formula	symmetry	theory	result
Mn2PtZn	F-43m	r2SCAN	mean Bader charge (Mn) 0.63 e; mean Bader charge (Pt) -1.47 e; mean Bader charge (Zn) 0.20 e
Ge4Sb2Te7	R-3m	r²SCAN+rVV10	mean Bader charge (Ge) 0.43 e; mean Bader charge (Sb) 0.59 e; mean Bader charge (Te) -0.41 e
FeVF<sub>6</sub>	R-3, rhombohedral	r²SCAN+U	mean Bader charge (Fe) 2.16 e; mean Bader charge (V) 2.19 e; mean Bader charge (F) -0.72 e
Sr<sub>3</sub>Mg<sub>2</sub>Ag<sub>7</sub>	R-3m, rhombohedral	r2SCAN	mean Bader charge (Sr) 1.31 e; mean Bader charge (Mg) 1.37 e; mean Bader charge (Ag) -0.95 e
Mg<sub>4</sub>IrIn	C2/c, monoclinic	r2SCAN	mean Bader charge (Mg) 1.43 e; mean Bader charge (Ir) -3.06 e; mean Bader charge (In) -2.66 e
SrGeTeO<sub>6</sub>	P312, trigonal	r2SCAN	mean Bader charge (Sr) 1.72 e; mean Bader charge (Ge) 2.53 e; mean Bader charge (Te) 3.42 e; mean Bader charge (O) -1.28 e
MgGa<sub>2</sub>	P6/mmm, hexagonal	r2SCAN	mean Bader charge (Mg) 1.55 e; mean Bader charge (Ga) -0.78 e
Pd<sub>6</sub>Ag<sub>5</sub>Ga	Immm, orthorhombic	r2SCAN	mean Bader charge (Pd) -0.20 e; mean Bader charge (Ag) 0.10 e; mean Bader charge (Ga) 0.69 e